{"compound": "CsBiCr2O8", "space_group": "#147", "method": "r²SCAN", "electrons per atom (filled shells, Cr 3d)": 3.9, "band centre from the valence band top (filled shells, Cr 3d) [eV]": -3.91, "electrons per atom (filled shells, O 2p)": 4.7, "band centre from the valence band top (filled shells, O 2p) [eV]": -2.41}